{"formula": "(011)-oriented CdCa₂P₂ surface", "sg": "Cmc2₁", "xc": "r²SCAN", "remark": "may be polar", "surface energy [J/m2]": 0.88}
{"formula": "(100)-oriented FeMn₃ surface", "sg": "Pmmm", "xc": "r²SCAN", "surface energy [J/m2]": 1.79}
{"formula": "(101̄7)-oriented BeK₄As₂ surface", "sg": "R3̄m", "xc": "r²SCAN", "surface energy [J/m2]": 0.29}
{"formula": "(001)-oriented SnS₂O₆F₂ surface", "sg": "P2₁/c", "xc": "r²SCAN+rVV10", "surface energy [J/m2]": 0.27}
{"formula": "(210)-oriented Li₂CsBS₃ surface", "sg": "Pnma", "xc": "r²SCAN+rVV10", "surface energy [J/m2]": 0.34}
{"formula": "(201̄)-oriented Sc₅KSe₈ surface", "sg": "C2/m", "xc": "r²SCAN+rVV10", "remark": "may be polar", "surface energy [J/m2]": 0.56}
{"formula": "Ba2Al", "sg": "C2/m", "case": "(100) surface", "xc": "r²SCAN+rVV10", "surface energy [J/m2]": 0.34}
{"formula": "(310)-oriented BeZn₃Se₄ surface", "sg": "P4̄3m", "xc": "r²SCAN", "remark": "perhaps lowered by a distortion", "surface energy [J/m2]": 0.64}
{"formula": "(100)-oriented Fe₄NbHf surface", "sg": "F4̄3m", "xc": "r²SCAN", "surface energy [J/m2]": 2.78}
{"formula": "(101̄)-oriented Ta₃YN₆ surface", "sg": "P2₁/m", "xc": "r²SCAN", "remark": "may be polar", "surface energy [J/m2]": 1.33}
{"formula": "(210)-oriented CuNbGe surface", "sg": "Pnma", "xc": "r²SCAN", "surface energy [J/m2]": 1.68}
{"formula": "(101̄1)-oriented LaKTe₂ surface", "sg": "R3̄m", "xc": "r²SCAN+rVV10", "surface energy [J/m2]": 0.56}
{"formula": "(0001)-oriented GaBiTeO₆ surface", "sg": "P312", "xc": "PBEsol", "remark": "may be polar", "surface energy [J/m2]": 1.92}
{"formula": "Th5Ge4Se", "sg": "Immm", "case": "(011) surface", "xc": "r²SCAN", "surface energy [J/m2]": 1.12}
{"formula": "(0001)-oriented CoFe surface", "sg": "R3̄m", "xc": "r²SCAN", "surface energy [J/m2]": 2.45}
{"formula": "(021)-oriented La₂BaO₄ surface", "sg": "Cmce", "xc": "r²SCAN", "surface energy [J/m2]": 0.46}
{"formula": "AgCuCdSnS4", "sg": "I-4", "case": "(112) surface", "xc": "r²SCAN", "remark": "may be polar", "surface energy [J/m2]": 0.53}
{"formula": "BeAs2", "sg": "I4122", "case": "(211) surface", "xc": "r²SCAN", "remark": "may be polar", "surface energy [J/m2]": 0.48}
{"formula": "(001)-oriented Ni₅Fe₄ surface", "sg": "I4/mmm", "xc": "r²SCAN", "surface energy [J/m2]": 2.40}
{"formula": "MgNiGe2O6", "sg": "C2/c", "case": "(010) surface", "xc": "r²SCAN", "surface energy [J/m2]": 1.04}
{"formula": "(112̄0)-oriented Ga₂Co₃Mn₃ surface", "sg": "R3m", "xc": "r²SCAN", "surface energy [J/m2]": 2.01}
{"formula": "ZnIn2SnO6", "sg": "Ibca", "case": "(111) surface", "xc": "r²SCAN", "surface energy [J/m2]": 1.01}
{"formula": "Zr3Zn3O", "sg": "Fd-3m", "case": "(111) surface", "xc": "r²SCAN", "surface energy [J/m2]": 1.64}
{"formula": "(100)-oriented xenotime-type lutetium phosphate surface", "xc": "r²SCAN", "surface energy [J/m2]": 0.81}
{"formula": "(110)-oriented ordered W₀.₅Mo₀.₅Si₂ surface", "sg": "P4/mmm", "xc": "r²SCAN", "surface energy [J/m2]": 2.37}
{"formula": "(110)-oriented chlorotrifluoromethane surface", "sg": "Cmc2₁", "xc": "r²SCAN+rVV10", "surface energy [J/m2]": 0.09}
{"formula": "(101̄7)-oriented NiGeO₃ surface", "sg": "R3̄", "xc": "r²SCAN+U", "surface energy [J/m2]": 1.27}
{"formula": "(101)-oriented perovskite lutetium nickelate surface", "sg": "Pnma", "xc": "r²SCAN", "surface energy [J/m2]": 1.77}
{"formula": "(010)-oriented Ag₂BaGeTe₄ surface", "sg": "I222", "xc": "r²SCAN", "surface energy [J/m2]": 0.21}
{"formula": "(011)-oriented V₂Sb₂₄O₄₁ surface", "sg": "P222", "xc": "r²SCAN", "remark": "perhaps lowered by a distortion", "surface energy [J/m2]": 0.42}
{"formula": "(010)-oriented aluminum tetraoxycarbide surface", "sg": "Cmc2₁", "xc": "r²SCAN", "surface energy [J/m2]": 1.46}
{"formula": "(100)-oriented Sc₂TeS₂ surface", "sg": "Fddd", "xc": "r²SCAN", "surface energy [J/m2]": 0.46}